Calculated properties

Calculations on Ag<sub>2</sub>Cu in I4/mmm with r2SCAN yield an unscreened free-electron (Drude) plasma energy of 8.62 eV, a smallest principal value of unscreened ħω_p of 8.31 eV, a quasi-static Q<sub>LSPR</sub> (−ε<sub>1</sub>/ε<sub>2</sub>) at 633 nm of 5.6, a solar absorptivity of the opaque material of 14 %, a visible light transmission (VLT) through a 10 nm film of 55 % and a hyperbolic bandwidth of 0.00 eV.

With r2SCAN, we obtain for Na2YAcF8 in I-4m2 a Bader volume averaged over Na sites of 8.6 Å³, a Bader volume averaged over Y sites of 12.1 Å³, a Bader volume averaged over Ac sites of 20.9 Å³ and a Bader volume averaged over F sites of 15.6 Å³.

Calculations on NpSrRbBr<sub>6</sub> in P-31c with r2SCAN+U yield an occupied Br 4p band centre relative to the VBM of -2.29 eV.

Calculations on Ba3Pt2Sb4 in C2/m with r2SCAN+rVV10 yield a V/N of 31.1 Å3/atom.

Calculations on C<sub>6</sub>H<sub>28</sub>As<sub>4</sub>N<sub>2</sub>O<sub>20</sub>Zn<sub>4</sub> in P-1 with r2SCAN+rVV10 yield an electron effective mass of 0.66 m0.

Calculations on Cs2Tl3NpO6 in C2/m with r2SCAN yield a 6d orbital population per Np atom (occupied states) of 1.8, an occupied Np 6d band centre relative to the VBM of -3.65 eV, a 5f orbital population per Np atom (occupied states) of 3.5, an occupied Np 5f band centre relative to the VBM of -2.03 eV, a 2p orbital population per O atom (occupied states) of 4.7 and an occupied O 2p band centre relative to the VBM of -2.11 eV.

With r2SCAN+rVV10 shifted to the HSE06 gap, we obtain for Bi<sub>2</sub>Au<sub>2</sub>Na<sub>3</sub>K in Pm a refractive index in the long-wavelength limit of 3.83, an electronic part of the relative permittivity (ε<sub>el</sub>) of 14.7, an index of refraction n for 589 nm light of 3.39, a long-wavelength Δn of 1.587, a double refraction for 589 nm light of 1.138 and a direct absorption onset at α = 1 μm⁻¹ of 1.03 eV.

With r2SCAN, we obtain for MnTaSi in Amm2 a V/N of 14.0 Å3/atom.

With r2SCAN, we obtain for RuNbTa in P3m1 an interband part of Im ε(ω) at a photon energy of 3 eV of 24 and an interband part of Im ε(ω) at a photon energy of 5 eV of 16.

With r2SCAN, we obtain for Bi<sub>2</sub>AuNi in P-3m1 an unscreened free-electron (Drude) plasma energy of 5.61 eV, a smallest principal value of unscreened ħω_p of 4.41 eV, a lowest-energy plasmon of 14.03 eV, a quasi-static Q<sub>LSPR</sub> (−ε<sub>1</sub>/ε<sub>2</sub>) at 633 nm of 0.33, a solar absorptivity of the opaque material of 30 % and a visible light transmission (VLT) through a 10 nm film of 16 %.

Calculations on SnZr<sub>2</sub>Tl<sub>2</sub>Se<sub>6</sub> in C2/m with r2SCAN+rVV10 yield a shortest Zr–Se bond length of 2.70 Å, a shortest Sn–Se bond length of 2.92 Å and a shortest Tl–Se bond length of 3.20 Å.

Calculations on Al<sub>3</sub>Pt<sub>4</sub>ScLa<sub>2</sub> in P-4m2 with r2SCAN yield a bulk modulus K of 114 GPa.

Calculations on Gd2Zr2O7 in C2/m with r2SCAN yield a largest on-site spin moment (sphere-integrated) of 6.84 μB.

Calculations on GaAg<sub>3</sub>Mg<sub>2</sub> in Cmmm with r2SCAN yield an unscreened free-electron (Drude) plasma energy of 7.12 eV, a smallest principal value of unscreened ħω_p of 6.34 eV, a lowest-energy plasmon of 9.55 eV, a quasi-static Q<sub>LSPR</sub> (−ε<sub>1</sub>/ε<sub>2</sub>) at 633 nm of 1.0, a solar absorptivity of the opaque material of 22 % and a visible light transmission (VLT) through a 10 nm film of 23 %.

Calculations on ScY<sub>3</sub>Ba<sub>3</sub>Se<sub>8</sub> in R-3m with HSE06 yield a calculated bandgap energy of 0.00 eV.

With r2SCAN, we obtain for Y2Pd3Au2 in C2/m a volume-normalised absorption cross-section of a small spherical particle in water over 400–700 nm of 17 μm²/μm³ and a volume-normalised absorption cross-section of a small spherical particle in water over 700–1350 nm of 6.7 μm²/μm³.

With HSE06, we obtain for Ta<sub>2</sub>Co<sub>2</sub>O<sub>7</sub> in C2/m a calculated minimum direct band gap of 4.26 eV and a bandgap calculated with spin–orbit coupling (SOC) of 4.24 eV.

Calculations on RbRuS<sub>2</sub>O<sub>8</sub> in C2/m with r2SCAN yield a 2p orbital population per O atom (occupied states) of 4.9 and an occupied O 2p band centre relative to the VBM of -5.07 eV.

With r2SCAN+U, we obtain for Ni<sub>3</sub>CuCs<sub>2</sub>F<sub>12</sub> in R-3m a transport spin polarization of 100 %.

Calculations on Cu2MnCl4 in Cmmm with HSE06 yield a maximum absolute local magnetic moment on Mn (atomic-sphere integration) of 4.47 μB.

With r2SCAN, we obtain for Pd4Cu3Ga in I4/mmm an interband part of Im ε(ω) at a photon energy of 3 eV of 10 and an interband part of Im ε(ω) at a photon energy of 5 eV of 5.4.

Calculations on PbGeSbO6 in P-31c with r2SCAN yield a shortest Ge–O bond length of 1.90 Å, a shortest Sb–O bond length of 1.98 Å and a shortest Pb–O bond length of 2.38 Å.

Calculations on AgNa<sub>6</sub>Br<sub>8</sub> in Fm-3m with r2SCAN+rVV10 yield a principal component of the electric field gradient at the sodium site of 0.12 ×10²¹ V/m², an asymmetry parameter of the electric field gradient at Na of 0.44, an absolute value of eQV_zz/h at the sodium nucleus of 0.309 MHz, a Na NQR frequency ν<sub>NQR</sub> (highest line) of 0.159 MHz and a principal component of the electric field gradient at the silver site of 0.00 ×10²¹ V/m².

Calculations on ScZr3Al2 in Pnma with r2SCAN yield a calculated bandgap energy of 0.00 eV.